Computed values

We ran HISS on Hf_Al point defect close to the interface of amorphous HfO2 on amorphous Al2O3 (1.1 Å into the amorphous Al2O3 from interface 1, at a site bonded to 5 O) (remark: one site in one model; shallow levels aren't counted) and found that its stable charge state q at EF = EV (amorphous HfO2) is 1 e and its equilibrium charge state at EF = EC in a-HfO2 is -1 e.